[PET-OMat-S (machine-learned potential)] Ta3Mo (010) surface [P2_1/m, #11], 9.2 Å slab: γ_surf = 2.4 J/m^2
[DFT-LDA] CsYMnBr6 (11-20) surface [P312, #149], 14.0 Å slab (remark: doubtful: it includes the strain energy of another functional's geometry): γ_surf = 0.3 J/m^2
[SevenNet-l3i5 (machine-learned potential)] Hf4C2AsTe (11-20) surface [P-6m2, #187], 5.1 Å slab: γ_surf = 1.4 J/m^2
[DFT (PBEsol)] V2S3 [R-3c], (10-11) surface, 9.3 Å film: γ_surf = 1.2 J/m^2
[DFT-LDA] AgCu5 [Cmmm], (010) surface, 16.4 Å film (remark: doubtful: it includes the strain energy of another functional's geometry): γ_surf = 2.4 J/m^2
[DFT (PBEsol)] Bi2SeO6 [Ccce], (110) surface, 5.3 Å film: γ_surf = 0.3 J/m^2
[r2SCAN meta-GGA] Co3Pt3Ni2 [Immm], (100) surface, 9.1 Å film (remark: doubtful: it includes the strain energy of another functional's geometry): γ_surf = 2.2 J/m^2
[HSEsol] La5Ag3 (110) surface [P4/mmm, #123], 8.0 Å slab (remark: doubtful: it includes the strain energy of another functional's geometry): γ_surf = 0.8 J/m^2
[HSE06 hybrid DFT] Ge4S2SeTe (11-20) surface [R3m, #160], 7.8 Å slab: γ_surf = 0.1 J/m^2
[r2SCAN meta-GGA] Ir2CoNi (100) surface [I-4m2, #119], 5.4 Å slab (remark: doubtful: the reference from which the result counts may be unsound): γ_surf = 2.5 J/m^2
[vdW-DF-cx] ScAgGe (11-20) surface [P-6m2, #187], 6.5 Å slab (remark: doubtful: it includes the strain energy of another functional's geometry): γ_surf = 1.5 J/m^2
[DFT (PBEsol)] HfIr5Al4 (110) surface [P4/mmm, #123], 6.3 Å slab: γ_surf = 2.4 J/m^2
[PET-OMAD-S (machine-learned potential)] HfV2Ga4 (101) surface [I4/mmm, #139], 4.0 Å slab: γ_surf = 1.5 J/m^2
[HSE06 hybrid DFT] PtSbAs (001) surface [P2_13, #198], 6.2 Å slab (remark: doubtful: it includes the strain energy of another functional's geometry): γ_surf = 0.9 J/m^2
[r2SCAN+D3(BJ)-ATM] Nb3W3Mo2 (010) surface [Immm, #71], 9.0 Å slab: γ_surf = 3.2 J/m^2
[DFT-LDA] LiAuP2 [C2/m], (010) surface, 11.3 Å film (remark: doubtful: it includes the strain energy of another functional's geometry): γ_surf = 1.1 J/m^2
[HSE06 hybrid DFT] Hf2ZrNbN4 (11-20) surface [R-3m, #166], 4.7 Å slab (remark: doubtful: it includes the strain energy of another functional's geometry): γ_surf = 2.8 J/m^2
[HSE06 hybrid DFT] BeGeN2 (010) surface [Pna2_1, #33], 11.8 Å slab: γ_surf = 2.1 J/m^2
[DFT (PBEsol)] Hf2CoAu (100) surface [P2_1/m, #11], 10.0 Å slab: γ_surf = 1.9 J/m^2
[r2SCAN meta-GGA] BaAuZn2Si (100) surface [I4mm, #107], 4.4 Å slab: γ_surf = 0.9 J/m^2
[r2SCAN meta-GGA] HfNbAu (100) surface [P4/nmm, #129], 3.4 Å slab: γ_surf = 2.1 J/m^2
[DFT (PBEsol)] SrGaBi (110) surface [Pnma, #62], 8.4 Å slab: γ_surf = 0.5 J/m^2
[DFT (PBEsol)] YScCS [P63mc], (11-20) surface, 7.1 Å film: γ_surf = 1.5 J/m^2
[r2SCAN+rVV10] MgLa2NbO6 (11-20) surface [R-3, #148], 5.7 Å slab (remark: doubtful: it includes the strain energy of another functional's geometry): γ_surf = 1.3 J/m^2
[r2SCAN+D3(BJ)] Cd3ZnS3Se (010) surface [Cm, #8], 10.2 Å slab (remark: doubtful: it includes the strain energy of another functional's geometry): γ_surf = 0.5 J/m^2
[BEEF-vdW] Ca6AuZn5 (100) surface [Cmmm, #65], 7.7 Å slab (remark: doubtful: it includes the strain energy of another functional's geometry): γ_surf = 0.7 J/m^2
[PET-OMat-S (machine-learned potential)] EuPd3 [Pm-3m], (111) surface, 9.5 Å film: γ_surf = 0.9 J/m^2
[r2SCAN+SOC] BaSrGe3 (001) surface [Cmcm, #63], 8.4 Å slab (remark: doubtful: it includes the strain energy of another functional's geometry): γ_surf = 0.5 J/m^2
[SevenNet-0 (machine-learned potential)] CaZn (110) surface [Pm-3m, #221], 5.1 Å slab: γ_surf = 0.4 J/m^2
[PET-OMAD-S (machine-learned potential)] BaCaZn (010) surface [C2/m, #12], 8.9 Å slab: γ_surf = 0.4 J/m^2
[r2SCAN+SOC] TaW3N4 (11-20) surface [P-6m2, #187], 4.3 Å slab (remark: doubtful: it includes the strain energy of another functional's geometry): γ_surf = 2.4 J/m^2
[GAM] ZrV4Ru5 (110) surface [P4/mmm, #123], 8.4 Å slab (remark: doubtful: it includes the strain energy of another functional's geometry): γ_surf = 2.7 J/m^2